First-principles data

r²SCAN+rVV10 gives a (100) slab of Mg3VS4 [I4/mmm, no. 139] a surface energy of 0.70 J m-2.
r2SCAN gives a (31-42) slab of Sr6ScAl(BO3)6 [R-3, no. 148] a surface energy of 1.23 J m-2.
In experiments on SiO2 (amorphous), the mean surface energy is 0.26 J/m² (siloxane (Si-O-Si) surface). r2SCAN predicts that a (411) slab of SiO2 [I-43m, no. 217] has a surface energy of 1.35 J m-2.
PBEsol predicts that a (110) slab of Al3Si [Pm-3m, no. 221] has a surface energy of 0.92 J m-2.
r2SCAN predicts that the (111) surface of Mg2NiGa [F-43m] (no spin) (remark: perhaps lowered by a distortion) has a surface energy of 0.76 J m-2.
r2SCAN gives a (10-11) slab of NaBiSe2 [R-3m, no. 166] a surface energy of 0.38 J m-2.
r²SCAN+rVV10 gives a (210) slab of (SF3)(BF4) [I-42m, no. 121] a surface energy of 0.05 J m-2.
r2SCAN gives the (010) surface of vaterite-type YBO3 [C2/c] a surface energy of 0.91 J m-2.
r²SCAN+U gives the (01-12) surface of delafossite LaCuO2 [R-3m] a surface energy of 0.60 J m-2.
r²SCAN+rVV10 gives a (1-10) slab of Ga2OCl4 [P-1, no. 2] a surface energy of 0.12 J m-2.
r2SCAN gives a (210) slab of Pb2AlTaO6 [Fm-3m, no. 225] a surface energy of 1.02 J m-2.
r2SCAN predicts that a (11-1) slab of MoB2O6 [C2, no. 5] (remark: perhaps lowered by a distortion) has a surface energy of 0.57 J m-2.
r2SCAN predicts that the (100) surface of BaOs2Si2 [Pnma] has a surface energy of 0.90 J m-2.
PBEsol predicts that a (113) slab of Zr2Rh2GeTe [P-4m2, no. 115] has a surface energy of 1.82 J m-2.
r2SCAN predicts that a (001) slab of Sr3Ge2O7 [I4/mmm, no. 139] has a surface energy of 0.66 J m-2.
r2SCAN gives a (112) slab of TiRuSi [Pnma, no. 62] a surface energy of 2.25 J m-2.
r²SCAN+rVV10 predicts that a (103) slab of Tl4CaTe3 [I4/mcm, no. 140] has a surface energy of 0.45 J m-2.
r²SCAN+rVV10 gives a (110) slab of PdSeS [Cc, no. 9] a surface energy of 0.87 J m-2.
r2SCAN gives the (211) surface of AuBS2 [I-42d] (remark: perhaps lowered by a distortion) a surface energy of 0.14 J m-2.
r²SCAN+rVV10 gives a (011) slab of Zr5Pb2Te [Cmcm, no. 63] a surface energy of 1.43 J m-2.
r2SCAN predicts that a (20-21) slab of BaPd5 [P6/mmm, no. 191] has a surface energy of 1.25 J m-2.
r2SCAN gives a (331) slab of half-Heusler MgAgSb a surface energy of 0.45 J m-2.
PBEsol gives a (11-20) slab of V3W [R-3m, no. 166] a surface energy of 2.92 J m-2.
r2SCAN gives a (11-24) slab of ordered MgW0.5Mo0.5N2 [P-6m2, no. 187] a surface energy of 3.14 J m-2.
PBEsol gives a (310) slab of BeAl3 [Pm-3m, no. 221] a surface energy of 1.14 J m-2.
r2SCAN predicts that a (111) slab of Tl2Ga4Te9 [P4/m, no. 83] has a surface energy of 0.22 J m-2.
r2SCAN predicts that the (11-26) surface of YBe3O3F3 [R3] has a surface energy of 0.81 J m-2.
r²SCAN+U predicts that a (101) slab of MoO [P42/mmc, no. 131] has a surface energy of 1.15 J m-2.
r2SCAN gives a (0001) slab of LiPd2Ga [P63/mmc, no. 194] a surface energy of 0.79 J m-2.
r2SCAN predicts that the (100) surface of Ge2B2As4O13 [Pba2] has a surface energy of 0.11 J m-2.
r2SCAN gives a (2-1-13) slab of Zr7NbW [R3, no. 146] a surface energy of 1.75 J m-2.
r2SCAN predicts that a (201) slab of HfSF [P213, no. 198] (remark: perhaps lowered by a distortion) has a surface energy of 0.11 J m-2.